Computed values

DFT-r2SCAN run on TmFe4Si2 [Pnnm] finished: states at the Fermi level per eV per atom of its element (Tm 5d) = 0.41, states at the Fermi level per eV per atom of its element (Fe 3d) = 0.41, states at the Fermi level per eV per atom of its element (Si 3p) = 0.29
DFT-r2SCAN run on Ba16Pt3Ag5 [Cm] finished: states at the Fermi level per eV per atom of its element (Ba 5d) = 0.66, states at the Fermi level per eV per atom of its element (Pt 5d) = 0.044, states at the Fermi level per eV per atom of its element (Ag 4d) = 0.013
DFT-r2SCAN run on Ba6MgIn3 [P21/m] finished: states at the Fermi level per eV per atom of its element (Ba 5d) = 0.63, states at the Fermi level per eV per atom of its element (In 5s) = 0.027, states at the Fermi level per eV per atom of its element (In 5p) = 0.83
DFT-r2SCAN run on La2Ni4PtSb3 [P-4m2] finished: states at the Fermi level per eV per atom of its element (La 5d) = 0.62, states at the Fermi level per eV per atom of its element (La 4f) = 0.10, states at the Fermi level per eV per atom of its element (Ni 3d) = 0.78, states at the Fermi level per eV per atom of its element (Pt 5d) = 0.60, states at the Fermi level per eV per atom of its element (Sb 5s) = 0.026, states at the Fermi level per eV per atom of its element (Sb 5p) = 0.39
DFT-r2SCAN run on NaPd5As2 [Immm] finished: states at the Fermi level per eV per atom of its element (Pd 4d) = 0.36, states at the Fermi level per eV per atom of its element (As 4s) = 0.032, states at the Fermi level per eV per atom of its element (As 4p) = 0.57
DFT-r2SCAN run on BaRh6Si4 [P-6m2] finished: states at the Fermi level per eV per atom of its element (Ba 5d) = 0.29, states at the Fermi level per eV per atom of its element (Rh 4d) = 0.37, states at the Fermi level per eV per atom of its element (Si 3p) = 0.14
DFT-r2SCAN run on USn3 [Pm-3m] finished: states at the Fermi level per eV per atom of its element (U 6d) = 0.44, states at the Fermi level per eV per atom of its element (U 5f) = 1.27, states at the Fermi level per eV per atom of its element (Sn 5s) = 0.068, states at the Fermi level per eV per atom of its element (Sn 5p) = 0.32
DFT-r2SCAN run on YPt7Si2 [I4/mmm] finished: states at the Fermi level per eV per atom of its element (Y 4d) = 0.17, states at the Fermi level per eV per atom of its element (Pt 5d) = 0.20, states at the Fermi level per eV per atom of its element (Si 3p) = 0.21
DFT-r2SCAN run on K4IrH6 [Im-3m] finished: states at the Fermi level per eV per atom of its element (Ir 5d) = 0.091, states at the Fermi level per eV per atom of its element (H 1s) = 0.043
DFT-r2SCAN run on AcURu2 [R-3m] finished: states at the Fermi level per eV per atom of its element (Ac 6d) = 0.44, states at the Fermi level per eV per atom of its element (Ac 5f) = 0.079, states at the Fermi level per eV per atom of its element (U 6d) = 0.40, states at the Fermi level per eV per atom of its element (U 5f) = 1.01, states at the Fermi level per eV per atom of its element (Ru 4d) = 0.17
DFT-r2SCAN run on MoNi14Ga [P4/mmm] finished: states at the Fermi level per eV per atom of its element (Mo 4d) = 0.86, states at the Fermi level per eV per atom of its element (Ni 3d) = 1.06, states at the Fermi level per eV per atom of its element (Ga 4s) = 0.022, states at the Fermi level per eV per atom of its element (Ga 4p) = 0.26
DFT-r2SCAN run on Mg7Pd2Ga2 [C2/m] finished: states at the Fermi level per eV per atom of its element (Pd 4d) = 0.11, states at the Fermi level per eV per atom of its element (Ga 4s) = 0.090, states at the Fermi level per eV per atom of its element (Ga 4p) = 0.49
DFT-r2SCAN run on Ca4LaAg5 [P4/mmm] finished: states at the Fermi level per eV per atom of its element (Ca 3d) = 0.77, states at the Fermi level per eV per atom of its element (La 5d) = 1.59, states at the Fermi level per eV per atom of its element (La 4f) = 0.15, states at the Fermi level per eV per atom of its element (Ag 4d) = 0.044
DFT-r2SCAN run on Sc4ZrRu [P4/mmm] finished: states at the Fermi level per eV per atom of its element (Sc 3d) = 0.80, states at the Fermi level per eV per atom of its element (Zr 4d) = 1.10, states at the Fermi level per eV per atom of its element (Ru 4d) = 0.11
r²SCAN+rVV10 run on Ba3Pd2Bi4 [C2/m] finished: states at the Fermi level per eV per atom of its element (Ba 5d) = 0.12, states at the Fermi level per eV per atom of its element (Pd 4d) = 0.13, states at the Fermi level per eV per atom of its element (Bi 6s) = 0.010, states at the Fermi level per eV per atom of its element (Bi 6p) = 0.24
DFT-r2SCAN run on Sc3Si [Pnma] finished: states at the Fermi level per eV per atom of its element (Sc 3d) = 0.63, states at the Fermi level per eV per atom of its element (Si 3p) = 0.083
DFT-r2SCAN run on Ag6S2F [C2/m] finished: states at the Fermi level per eV per atom of its element (Ag 4d) = 0.031, states at the Fermi level per eV per atom of its element (S 3p) = 0.24, states at the Fermi level per eV per atom of its element (F 2p) = 0.013
DFT-r2SCAN run on Zr2TaAu [Pmmm] finished: states at the Fermi level per eV per atom of its element (Zr 4d) = 0.82, states at the Fermi level per eV per atom of its element (Ta 5d) = 0.86, states at the Fermi level per eV per atom of its element (Au 5d) = 0.12
DFT-r2SCAN run on La2NbPt3Si4 [P-4m2] finished: states at the Fermi level per eV per atom of its element (La 5d) = 0.34, states at the Fermi level per eV per atom of its element (La 4f) = 0.049, states at the Fermi level per eV per atom of its element (Nb 4d) = 1.46, states at the Fermi level per eV per atom of its element (Pt 5d) = 0.16, states at the Fermi level per eV per atom of its element (Si 3p) = 0.17
DFT-r2SCAN run on PtAgIn4 [P4/mmm] finished: states at the Fermi level per eV per atom of its element (Pt 5d) = 0.18, states at the Fermi level per eV per atom of its element (Ag 4d) = 0.048, states at the Fermi level per eV per atom of its element (In 5s) = 0.079, states at the Fermi level per eV per atom of its element (In 5p) = 0.32
DFT-r2SCAN run on IrAl4Ge [I41/amd] finished: states at the Fermi level per eV per atom of its element (Ir 5d) = 0.18, states at the Fermi level per eV per atom of its element (Al 3p) = 0.24, states at the Fermi level per eV per atom of its element (Ge 4s) = 0.028, states at the Fermi level per eV per atom of its element (Ge 4p) = 0.26
DFT-r2SCAN run on Mg4AgAu [C2/m] finished: states at the Fermi level per eV per atom of its element (Ag 4d) = 0.023, states at the Fermi level per eV per atom of its element (Au 5d) = 0.036
DFT-r2SCAN run on Ca3PdAl3 [C2/m] finished: states at the Fermi level per eV per atom of its element (Ca 3d) = 0.42, states at the Fermi level per eV per atom of its element (Pd 4d) = 0.15, states at the Fermi level per eV per atom of its element (Al 3p) = 0.61
DFT-r2SCAN run on Sc3ZrNi [C2/m] finished: states at the Fermi level per eV per atom of its element (Sc 3d) = 0.91, states at the Fermi level per eV per atom of its element (Zr 4d) = 1.24, states at the Fermi level per eV per atom of its element (Ni 3d) = 0.51
DFT-r2SCAN run on SrRh2Ga2 [I4/mmm] finished: states at the Fermi level per eV per atom of its element (Sr 4d) = 0.24, states at the Fermi level per eV per atom of its element (Rh 4d) = 0.18, states at the Fermi level per eV per atom of its element (Ga 4s) = 0.045, states at the Fermi level per eV per atom of its element (Ga 4p) = 0.25
DFT-r2SCAN run on PtCu2 [I41/amd] finished: states at the Fermi level per eV per atom of its element (Pt 5d) = 0.73, states at the Fermi level per eV per atom of its element (Cu 3d) = 0.22
r²SCAN+rVV10 run on PtTe2Se2 [C2/m] finished: states at the Fermi level per eV per atom of its element (Pt 5d) = 0.19, states at the Fermi level per eV per atom of its element (Te 5s) = 0.016, states at the Fermi level per eV per atom of its element (Te 5p) = 0.22, states at the Fermi level per eV per atom of its element (Se 4p) = 0.19
DFT-r2SCAN run on Hf3SnB [Cmcm] finished: states at the Fermi level per eV per atom of its element (Hf 5d) = 0.62, states at the Fermi level per eV per atom of its element (Sn 5s) = 0.011, states at the Fermi level per eV per atom of its element (Sn 5p) = 0.15, states at the Fermi level per eV per atom of its element (B 2p) = 0.12
DFT-r2SCAN run on PtAuZn2 [Cmmm] finished: states at the Fermi level per eV per atom of its element (Pt 5d) = 0.26, states at the Fermi level per eV per atom of its element (Au 5d) = 0.065, states at the Fermi level per eV per atom of its element (Zn 3d) = 0.005
DFT-r2SCAN run on DyOsB4 [Pbam] finished: states at the Fermi level per eV per atom of its element (Dy 5d) = 0.14, states at the Fermi level per eV per atom of its element (Os 5d) = 0.35, states at the Fermi level per eV per atom of its element (B 2p) = 0.071
DFT-r2SCAN run on LaFeCoB2 [I-4m2] finished: states at the Fermi level per eV per atom of its element (La 5d) = 0.34, states at the Fermi level per eV per atom of its element (La 4f) = 0.045, states at the Fermi level per eV per atom of its element (Fe 3d) = 0.51, states at the Fermi level per eV per atom of its element (Co 3d) = 0.37, states at the Fermi level per eV per atom of its element (B 2p) = 0.10
DFT-r2SCAN run on Zr3Zn2 [C2/m] finished: states at the Fermi level per eV per atom of its element (Zr 4d) = 0.82, states at the Fermi level per eV per atom of its element (Zn 3d) = 0.013